DFT results

We ran r2SCAN ΔSCF on r2SCAN+rVV10 geometries on a surface Al atom (bonded to 6 O; 0.7 Å below the adsorbate-free surface's top heavy atom) beside the adsorbed product of the step SiMe3(NMe2) → SiMe3* + NMe2* on Al2O3(0001) (α phase, clean surface) (coverage 0.73 per nm²) (remark: its lab check passed, but had no case like this; the product may have lower forms) and found that its Al 2p3/2 CLS relative to the substrate component is -0.13 eV, its initial-state Al 2p3/2 chemical shift referenced to the substrate signal is -0.21 eV and its final-state term of ΔE_B(Al 2p3/2) relative to the substrate peak is 0.08 eV.